{"compound": "orthorhombic ZnSnN2", "space_group": "Pna21", "method": "r²SCAN", "ρ_calc [g/cc]": 6.52, "energy relative to competing phases [meV/atom]": -69}